Computed values

(101) face of α-cristobalite SiO$_2$ bearing 2.4 –OSi(CH3)3 and 2.4 –OH groups per square nanometer, band of the Hf-Cl stretch of Cl bonded to Hf (2 modes per cell) at the reacting site after the step O-H* + HfCl4 → O-HfCl3* + HCl, lateral cell size 1.6 nm² / rev-vdW-DF2 (remark: not checked against measurements; one of several forms of this termination; the product may have lower forms; less sure, as it couples to atoms that were held) / per-cell infrared absorption intensity for light polarized normal to the surface: 1.9 km/mol